P substituting for Ru at the Σ9 (221)[1-10] symmetric tilt grain boundary in CsCl-type RuAl (3.75 solute atoms per nm²) was studied in PBEsol + Landauer transport (remark: the same calculation in r2SCAN missed its lab check on pure metals' clean boundaries; the solute changed the boundary's structure; may not be converged), where its specific resistance added to the clean boundary's equals 0.537 fΩ m², its specific resistance equals 1.36 fΩ m², its mean electron reflection probability equals 65.1 % and its Landauer conductance per area equals 0.4805 ×10¹⁵ S/m².
An O atom (bonded to 2 In and 2 Zn; 3.19 Å from the defect) at an O vacancy (charge +2; the missing O was bonded to 2 In and 2 Zn; nearest metals Zn at 2.3 Å, Zn at 2.4 Å, In at 2.4 Å, In at 2.7 Å and Zn at 2.9 Å) in amorphous In-Zn oxide (In:Zn = 1:5) was studied in DFT-r2SCAN (remark: such values missed their lab check; a learned potential made the glass; the sign means little, as η is near 1), where its quadrupole coupling C_Q of ¹⁷O equals 2.12 MHz and its field-gradient asymmetry η equals 0.96.
Within DD-r2SCAN, the point defect P_Al in wurtzite AlN (P6_3mc, #186) (total magnetic moment 1 μB for q = +1 and 0 μB for q = 0, metastable configuration at q = +1) (remark: one charge is never the lowest (negative U); such barriers missed their lab check, and real ones can be far lower) is found to have a classical capture barrier from the configuration-coordinate curves (electron capture at charge +1) of 0.22 eV, a Marcus capture barrier (electron capture at charge +1) of 0.23 eV, a classical capture barrier from the configuration-coordinate curves (hole capture at charge 0) of 2.35 eV and a Marcus capture barrier (hole capture at charge 0) of 0.64 eV.
Within DD-PBE0 on HSE06 geometries, the N_i–Ta_Hf complex in monoclinic HfO2 (charge -3, spin 1/2, about C1 symmetry, nucleus: O with 3 Hf at 2.04 to 2.19 Å, part of the defect, 3.21 Å from the atom with the most spin) is found to have an isotropic ¹⁷O hyperfine coupling a of -8.73 MHz, an axial ¹⁷O hyperfine coupling b (A∥ = a + 2b) of -4.48 MHz, a quadrupole coupling eQVzz/h of ¹⁷O of 2.03 MHz and a net spin on the atom (in its Voronoi cell) of 0.036 electrons.
Within DFT-r2SCAN, the H_i–Ga_Al complex in α-Al2O3 (total magnetic moment 1 μB for q = -2 and 0 μB for q = -3, metastable configuration at q = -3) (remark: the pair isn't bound at some charges; one charge would lose its carrier to a band; from an extrapolated curve; such barriers missed their lab check, and real ones can be far lower) is found to have a Marcus capture barrier (electron capture at charge -2) of 0.41 eV.
Within r2SCAN on HSE06 geometries, the Vac_O–Al_Zr complex in HfZrO4 (Pc, #7) (polar orthorhombic phase, Hf and Zr in alternate (001) planes, charge 0, spin 1/2, on the O site with 2 Hf and 2 Zr at a mean 2.19 Å, about C1 symmetry, nucleus: O with 2 Hf at 2.11 to 2.19 Å and 2 Zr at 2.19 to 2.36 Å, 4.11 Å from the atom with the most spin) (remark: in a test radical the isotropic part was over 25% off the all-electron value) is found to have an isotropic ¹⁷O hyperfine coupling a of -10.2 MHz and an axial ¹⁷O hyperfine coupling b (A∥ = a + 2b) of -3.18 MHz.
Within RPBE//r2SCAN+rVV10, the removal of one surface atom as AgO(g) on silver (111) surface, bare before adsorption, with 4.6 × 10¹⁴ O atoms/cm² adsorbed (0.86 nm^2 surface supercell) (remark: not checked against measurements; a rebuilt layer, which a real surface needn't reach; an upper bound) is found to have a removal energy (at the easiest site found, with any ligands taken from the surface) of 2.95 eV.
Within PBE0-D3(BJ) on r2SCAN+rVV10 geometries, the reaction Si-O + HBr → Si-Br + H-O of one molecule with one Si-O bond in amorphous phase of HfSiO4 (lowest among the bonds of this kind examined) (remark: barely checked against measurements; a learned potential made the glass; probably about 0.2 eV too low, to judge by coupled cluster on molecules; the search is unsure in glasses with a metal; the molecule may have easier ways to react; the attacked bond doesn't fully break; a higher saddle may lie on the way) is found to have a transition-state energy (relative to the free gas and the empty glass) of 0.26 eV.
An H atom (neighbours Ga at 1.56 Å (which has 3 O); nearest O at 2.47 and 2.56 Å) at an O vacancy with one H 3.8 Å away (charge -1; as H on metal; the missing O was bonded to 2 Ga and 1 Zn; the metals nearest to the vacant site are Zn at 1.7 Å, Ga at 1.8 Å, Zn at 2.1 Å, Zn at 2.4 Å and Zn at 2.8 Å) in amorphous Ga-Zn-O with Ga:Zn = 1:2 was studied in HSE06 on r2SCAN geometries (remark: such values missed their lab check, which had only other elements; a learned potential made the glass; metals trap two of the electrons, and in HSE06 such forms are almost never as stable as charge +1), where its quadrupole coupling C_Q of ²H equals 0.080 MHz and its field-gradient asymmetry η equals 0.06.
Re at the Ru(0001)/O-terminated α-quartz SiO2(0001) coincidence interface (solute at the most compressed of the Ru sites, 0.82 nm² of interface per solute, matching 13:4 surface unit cells, rotated 13.9°, SiO2 at -0.9% and -0.9% strain) was studied in DFT-r2SCAN (remark: not checked against measurements; an idealized interface, with no sites tried inside the SiO2), where its segregation energy from a substitutional site in bulk Ru (negative if bound) equals -0.24 eV.
the reaction Hf(NH3)CpCl* → Hf(NH3)(Cp)* + Cl* on Hf/N-terminated HfN(100) was studied in optB88-vdW//rev-vdW-DF2 (remark: this method puts whole depositions too far uphill), where its reaction energy (each species adsorbed separately) equals 0.34 eV.
A Ga atom (bonded to 5 O; 3.38 Å from the defect) at an O vacancy (charge +2; the missing O was bonded to 3 Ga; nearest metals Ga at 2.0 Å, Ga at 2.0 Å, Ga at 2.3 Å, Ga at 2.8 Å and Ga at 3.0 Å) in amorphous In-Ga oxide (In:Ga = 1:5) was studied in LAK on r2SCAN geometries (remark: such values missed their lab check; a learned potential made the glass), where its quadrupole coupling C_Q of ⁷¹Ga equals 22.2 MHz.
an O vacancy near the interface of amorphous Al2O3 on amorphous SiO2 (3.2 Å into the amorphous Al2O3 from interface 2, at a site bonded to 3 Al) was studied in DFT-HSE06 (remark: one site in one model; this method missed its lab check), where its isotropic Al-27 hyperfine coupling of the atom with the most spin (charge state -1) equals 443.5 MHz.
Within binary-encounter-Bethe (BEB) theory on G0W0 levels//ωB97X-D3(BJ), gaseous RuF4 (name: ruthenium tetrafluoride) (remark: not checked against measurements) is found to have an electron-impact ionization rate coefficient (Maxwellian electrons, kT = 2 eV) of 3.3e-17 m³/s, an electron-impact ionization rate coefficient (Maxwellian electrons, kT = 3 eV) of 5.2e-16 m³/s, an electron-impact ionization rate coefficient (Maxwellian electrons, kT = 5 eV) of 5.5e-15 m³/s and an electron-impact ionization rate coefficient (Maxwellian electrons, kT = 10 eV) of 4.1e-14 m³/s.
Within DFT-HSE06, the P_Si–P_Si complex in alpha-quartz SiO2 (total magnetic moment 1 μB for q = +1 and 0 μB for q = 0) (remark: one charge is never the lowest (negative U); such values missed their lab check) is found to have a relaxation energy (charge +1, from the geometry of charge 0) of 2.01 eV and a relaxation energy (charge 0, from the geometry of charge +1) of 2.44 eV.
H substituted for one Ti atom 4.2 Å below the TiN(100) surface (H sitting off-center within the vacancy, E_f of the vacancy included) was studied in r2SCAN+rVV10 on rescaled rev-vdW-DF2 geometries (remark: the same calculation in rev-vdW-DF2 missed its lab check on pure metals; run without spin, though it may be magnetic), where its substitution energy (H taken from gaseous ½ H2, Ti returned to solid Ti) equals 3.79 eV.
rutile TiO2 with 1 La for Ti and 1 Cl for O in 16 formula units (lowest arrangement found, stress-free, space group Cm, the ideal rutile cell's axes a ≤ b) was studied in r2SCAN+rVV10 (remark: not checked against measurements; the rutile cell can't hold a distortion that may lower it; its symmetry isn't settled), where its lattice constant a equals 4.714 Å, its lattice constant b equals 4.714 Å, its lattice constant c equals 3.019 Å, its volume per formula unit equals 33.46 Å³ and its largest deviation of a cell angle from 90° equals 4.0 degrees.
Within r2SCAN+rVV10, the band of the umbrella of CH3 bonded to Al (one mode per cell) at the reacting site after the step AlMe3 → AlMe2* + Me* on bare Mo(110) surface (supercell cross-section 1.1 nm²) (remark: not checked against measurements; the product may have lower forms) is found to have an infrared intensity (per cell, field normal to the surface) of 3.6 km/mol.
Within DFT-r2SCAN, the 21 O atoms (those within 4 Å of the defect) at an O vacancy with one H 3.6 Å away (charge -1; as H on metal; the missing O was bonded to 1 In and 2 Ga; the metals nearest to the vacant site are In at 1.5 Å, Ga at 1.7 Å, In at 2.5 Å, Ga at 3.0 Å and Ga at 3.3 Å) in amorphous In-Ga-O with In:Ga = 1:2 (remark: not checked against measurements; a learned potential made the glass; metals trap two of the electrons, and in HSE06 such forms are almost never as stable as charge +1; without the cell's charged background, about 0.2 eV higher per unit of positive charge) is found to have a mean initial-state O 1s binding-energy shift (relative to the same atoms without the defect) of -0.11 eV.
Ta on Zn's site in MgZn3Se4 (P-43m) (an ordered alloy) was studied in r2SCAN with HSE06 band edges, where its zero phonon line (electron capture at charge +2) equals 1.52 eV, its relaxation energy (electron capture at charge +2) equals 0.31 eV, its mean phonon energy (electron capture at charge +2) equals 27 meV, its lower bound on the Huang Rhys factor (electron capture at charge +2) equals 11.6, its classical barrier to nonradiative capture (electron capture at charge +2) equals 1.16 eV and its emission width at 300 K (electron capture at charge +2) equals 0.31 eV.
the metathesis reaction TiH3Br + SiH4 → TiH4 + SiH3Br in the gas phase was studied in ωB97X-D3(BJ), where its Ti-Br distance (reacting bond in the first reactant) equals 2.31 Å, its Ti-Br Mayer bond order (reacting bond in the first reactant) equals 1.13, its Hirshfeld charge on the Ti in the first reactant equals 0.49 e, its Si-H distance (reacting bond in the second reactant) equals 1.48 Å, its Si-H Mayer bond order (reacting bond in the second reactant) equals 0.96 and its Hirshfeld charge on the Si in the second reactant equals 0.29 e.
aluminum interstitial in amorphous GeSe (q = +1, midgap Fermi level, mean over the most stable site in each supercell) was studied in DD-PBE0 on r2SCAN geometries (remark: not checked against measurements; a learned potential made the glass), where its solution energy (against a free Al atom) equals -4.29 eV.
The Zr_In–Mg_In complex in c-In2O3 (ground-state structure at each charge state q) was studied in HSEsol (remark: the supercell may bias an open shell's anisotropy; not checked against measurements), where its slope of the formation energy with tensile biaxial strain in the (001) plane (charge +1, Fermi level at the valence band top, minimum over orientations) equals 7 meV/%, its slope of the formation energy with tensile biaxial strain in the (001) plane (charge +1, Fermi level at the valence band top, maximum over orientations) equals 95 meV/%, its slope of the formation energy with tensile strain under uniaxial stress along [110] (charge +1, Fermi level at the valence band top, minimum over orientations) equals 0 meV/% and its slope of the formation energy with tensile strain under uniaxial stress along [110] (charge +1, Fermi level at the valence band top, maximum over orientations) equals 44 meV/%.
Within PBEsol+SOC + Landauer transport, Cu at the symmetric Σ9 (114)[1-10] tilt GB in W (bcc) (substitutional at W site, 2.35 solute atoms/nm²) (remark: the same calculation in r2SCAN missed its lab check on pure metals' clean boundaries; the functionals differ widely on the added resistance; may not be converged) is found to have a specific resistance added to the clean boundary's of -0.14 fΩ m², a specific resistance of 1.46 fΩ m², a mean electron reflection probability of 54.1 % and a Landauer conductance per area of 0.3703 ×10¹⁵ S/m².
Within HSE06-D3(BJ)//r2SCAN+rVV10, the reaction GeCl2(g) → GeCl2* (addition to dangling bonds; the Ge atom bridges the two sites) at the two atoms of one dimer (bare Ge and bare Ge) on otherwise Cl-passivated Ge(001)-2×1 surface (periodic surface cell, 2.56 nm²) (remark: not checked against measurements; one of the step's bonds has already formed) is found to have an adsorption energy before reaction (negative if bound) of -0.78 eV.
Within LAK on r2SCAN geometries, a Ga atom (bonded to 4 O; 3.63 Å from the defect) at an O vacancy (charge 0; the missing O was bonded to 2 Ga; nearest metals Ga at 1.4 Å, Ga at 1.6 Å, Ga at 2.7 Å, Ga at 3.6 Å and Ga at 3.6 Å) in amorphous Ga2O3 (remark: such values missed their lab check; a learned potential made the glass) is found to have a quadrupole coupling C_Q of ⁷¹Ga of -12.0 MHz.
Within HSE06+D3(BJ)//r2SCAN+rVV10, a cluster of 6 Mn atoms on a single layer of 1T-PtSe2 (adsorption only, no surface reaction) (remark: the same calculation in r2SCAN+rVV10 missed its lab check; rests on an intact structure that is metastable against reacting with the surface; the program warned about an electronic state; its magnetic state differs between methods; the flat form isn't level) is found to have an energy of the heaped or upright form less the flat-lying form of -0.34 eV.
Ni(acac) adsorbed on Al-terminated Ni2Al3(10-11) (acac: acetylacetonate) was studied in rev-vdW-DF2 (remark: this method missed its lab check), where its formation energy (against Ni(s), CH4(g), H2O(g) and H2(g)) equals 2.08 eV.
the reaction MoH2Cp2* → MoHCp2* + H* on Si-terminated tetragonal MoSi2(112) precovered with 6.1 Cl per nm² (cell cross-section 1.65 nm^2) was studied in harmonic transition-state theory on r2SCAN+rVV10//rev-vdW-DF2 (remark: the same calculation in rev-vdW-DF2 missed its lab check on clean surfaces' barriers; the surface itself rearranges; the layer rearranges into a higher form than its reference, and a lower one may exist; the search may have missed a lower arrangement of the layer; may include a further rebuilding of the surface; getting through the layer probably has a higher barrier; may be too fast, as any rise to the separated fragments isn't counted), where its log10 of the reaction probability per collision from the gas (300 °C, if the layer doesn't block it) equals -0.3.
gaseous Ni(MeCp)F (name: fluoro(methylcyclopentadienyl)nickel) was studied in G0W0@ωB97X-D3(BJ)//ωB97X-D3(BJ) (remark: not checked against measurements), where its binding energy of occupied level 7 (counted from the highest, with levels of like energy grouped) equals 11.2 eV, its binding energy of occupied level 8 (counted from the highest, with levels of like energy grouped) equals 11.6 eV, its binding energy of occupied level 9 (counted from the highest, with levels of like energy grouped) equals 11.8 eV, its binding energy of occupied level 10 (counted from the highest, with levels of like energy grouped) equals 12.1 eV, its binding energy of occupied level 11 (counted from the highest, with levels of like energy grouped) equals 12.5 eV and its binding energy of occupied level 12 (counted from the highest, with levels of like energy grouped) equals 12.9 eV.
Within DD-RSH-CAM, the point defect Er_Al in Ga7AlAs8 (F-43m, #216) (ordered phase of the alloy) is found to have a distance from the Er atom to its nearest neighbour, As (charge 0) of 2.68 Å and a displacement of the Er atom from the lattice site (charge 0) of 0.12 Å.
The reaction N-SiH2(NEt2)* + NH2 → N-SiH(NH2)(NEt2)* + H (ligand's substitution by a radical; following N-H* + SiH2(NEt2)2 → N-SiH2(NEt2)* + HNEt2; the grafted Si is bonded to one NH of the surface) on beta-Si3N4 (0001) surface, 6.0 NH2/nm² + 6.0 NH/nm² (periodic surface cell, 1.50 nm²) was studied in r2SCAN+rVV10, where its length of the new Si-N bond in the product equals 1.73 Å.